First-principles data

According to DD-r2SCANH, AlB2N3 [P63mc] (at 8 GPa) has a calculated band gap of 5.97 eV.
At the r2SCAN+D3(BJ)-ATM level, Fr2Na3Br2Cl3 [Cm] shows a calculated band gap of 4.71 eV.
At the DFT-HSE06 level, Cd4Zn2Se2Te3S [P1] (ε_biax = +2% in the (100) plane) shows a calculated band gap of 1.59 eV.
At the mBEEF level, Cu2HgO3 [R-3m] shows a calculated band gap of 0.00 eV.
According to HISS+SOC, BaMgOS [P63mc] has a calculated band gap of 5.22 eV.
According to HSE06+D3, Mn2F3I [Cm] (remark: not the ground state) has a calculated band gap of 4.11 eV.
According to DFT-HSE06, Cs2PtF4Cl2 [I4/mmm] (uniaxial [001] strain of -2%) has a calculated band gap of 3.53 eV.
At the PBEsol0 level, ZnGa2SnN4 [I-42m] shows a calculated band gap of 2.52 eV.
At the r2SCAN+D3(BJ)-ATM+SOC level, Ga7P4Sb3 [R3m] shows a calculated band gap of 0.00 eV.
According to DFT-HSE06, CrO2 [Fm-3m] (on the lattice of WO2) has a calculated band gap of 0.30 eV.
At the GW (G₀W₀@HSE06) level, RbMgAgTe2 [I-4m2] (uniaxial [001] strain of +1%) shows a calculated band gap of 2.80 eV.
According to DD-r2SCANH, BaTiTa2O8 [P-3m1] has a calculated band gap of 5.91 eV.